Computed values

| Formula | Space group | System | Theory | Remark | Result |
|---|---|---|---|---|---|
| trigonal TiGe3S4Se4 | P3m1 | at 1 GPa | r²SCAN+D3(BJ) | - | N(E) within ~0.4 eV of EF 0.176 states/eV per atom |
| trigonal ordered IrAl0.5In0.5 | P-3m1 | - | DFT (PBEsol) | - | N(E) within ~0.4 eV of EF 0.407 states/eV per atom |
| orthorhombic NbMoTi2O8 | C222 | - | DFT-LDA | doubtful: the average over energy may be far from the value at the Fermi level itself, and can even change the other way | N(E) within ~0.4 eV of EF 0.444 states/eV per atom |
| monoclinic TaTiSi4 | P2/c | +1.5% isotropic strain within the (100) plane | r2SCAN meta-GGA | - | N(E) within ~0.4 eV of EF 0.285 states/eV per atom; energy difference ΔE with respect to the unstrained lattice 7.207 meV per atom; average of the two in-plane principal stresses (tension taken as positive) 5.232 GPa |